Computed values

wurtzite germanium carbide in P63mc by HSE06@PBE → calculated maximum gap around the Fermi energy 3.176 eV, calculated E_gap (HOMO-LUMO) 3.176 eV
CuPt-ordered InGaSb2 in R3m, (11-20) surface, 9.1 Å film by DFT-r2SCAN → conduction band minimum below the vacuum level 3.90 eV
FePd2Ni4 in C2/m by EAM (force field) (remark: without LO-TO splitting) → highest Γ-point phonon frequency 273 cm⁻¹
GaAl5As4Sb2 in P1 by DFT-PBEsol → length of lattice vector a 4.131 angstrom, b lattice parameter 7.150 angstrom, lattice constant c 10.92 angstrom
Ni2 Pt1 Si6 in P-3m1, (11-20) slab, 7.9 Å slab by DFT-PBEsol (remark: doubtful: it includes the strain energy of another functional's geometry) → E_surf 1.33 J/m2
Bi4 S5 Se1 in Pm by vdW-DF-C09 → m_h* (harmonic average over directions) 0.202 m₀, ΔE_mix vs. R-3m Bi2Se3 and R-3m Bi2S3 -3.494 meV/atom
Ti4CN3 in C2/m by DFT-PBEsol → mean atomic volume 9.4 Å^3/atom
Ge1 O8 Si1 Sn2 in Pmmm by rigid-ion Morse (force field) → mean atomic volume 10.4 Å^3/atom
BaAg2SnS4 in I222, (001) surface, 12.5 Å film by DFT-PBE → conduction band minimum below the vacuum level 4.08 eV
Al2 Ti1 in Cmmm by r2SCAN+D3(BJ)-ATM → N(E) within ~0.2 eV of E_F 0.390 states/eV per atom
CoCuAl2 in P4/mmm, Zn substituting for Al, 1 in 16 by DFT-r2SCAN (remark: doubtful: it includes the strain energy of another functional's geometry) → energy of substitution 0.12 eV
Al5 As2 P3, (100) slab, ~8 Å thick ({110} of the parent cubic lattice), outermost As replaced by N by DFT-HSE06 → calculated direct band gap 2.223 eV
Nb in Im-3m, (111) surface, 12.3 Å film by DFT-r2SCAN → WF 3.80 eV; vs measured: work function 4.36 eV (bcc, single crystal, (111) face)
Tl2PbSnTe4 in C2/m by DFT (LDA) → N(E) within ~0.2 eV of E_F 0.601 states/eV per atom
C3 Ga3 In1 in P-6m2, (11-20) slab, 6.9 Å slab by WC (remark: doubtful: it includes the strain energy of another functional's geometry) → E_surf 1.50 J/m2
GaAlP2 in R3m, (11-20) surface, 5.8 Å film by PET-MAD-S 1.6 (machine-learned potential) → E_surf 1.00 J/m2
HfTa2NbC4 in C2/m, (010) surface, 6.3 Å film by DFT-PBEsol → WF 4.07 eV
Al4 Mg1 in C2/m, (001) slab, 18.7 Å slab by PET-OMAD-S (machine-learned potential) → E_surf 1.16 J/m2
In3Al2P5 in R3m by DFT-PBEsol → length of lattice vector a 4.039 angstrom, lattice constant c 49.56 angstrom, D_calc 3.936 g/cc, average nearest-neighbor distance 2.443 angstrom, separation of the closest pair of atoms 2.356 angstrom
Ge1 O4 Sn1 in I41md, (110) slab, 7.0 Å slab by DFT-PBE → conduction band minimum below the vacuum level 6.32 eV
Cd3 Mg3 S5 Te1 in P31m by PET-MAD-S 1.6+D3(BJ) (machine-learned potential) → ΔH_f -1.20 eV atom⁻¹
rock-salt lead telluride in Fm-3m, (110) slab, 18.2 Å slab by DFT-PBE (remark: doubtful: it includes the strain energy of another functional's geometry) → E_surf 0.31 J/m2
Ge1 Sb1 Ti1 in P4/nmm, (100) slab, 9.2 Å slab by DFT-PBEsol → E_surf 1.48 J/m2
Ag2 Sc1 in I4/mmm, (001) slab, 17.9 Å slab by PET-OMat-S (machine-learned potential) → E_surf 1.20 J/m2
O6 Pb2 Sn1 Ti1 in I4/m, (100) slab, 8.5 Å slab by DFT-PBEsol → calculated direct band gap 1.843 eV
TaN (tantalum nitride), (10-10) slab, thickness ≈ 8 Å, W substituted for the outermost Ta by DFT-HSE06 → calculated band gap 0.00 eV
Ga4PSb3 in Amm2 by SCAN (remark: doubtful: it includes the strain energy of another functional's geometry) → ΔH_f -0.17 eV atom⁻¹
Hg1 Mn1 S1 Se1 in P3m1, (11-20) slab, 8.3 Å slab by DFT-PBE → valence band maximum below the vacuum level 4.98 eV
YCI in C2/m, sheet, 1 layer by rev-vdW-DF2 → cleavage energy E_cl 0.27 J/m2
Mg1 O2 Zn1 in P3m1, (11-20) slab, 6.6 Å slab by HSE06+D3(BJ) → valence band maximum below the vacuum level 6.95 eV
Na3As-type sodium antimonide, (0001) slab, 4.7 Å slab by DFT-r2SCAN → calculated direct band gap 0.990 eV; vs measured: Na3Sb (hexagonal, P63/mmc): band gap 1.1 eV (n-type photocathode)
Fe1 Ru3 in P63/mmc, (0001) slab, 4.2 Å slab by DFT-PBEsol (remark: doubtful) → average nearest-neighbor distance 2.414 angstrom, z_max − z_min of the slab's atomic positions 1.970 angstrom, separation of the closest pair of atoms 2.414 angstrom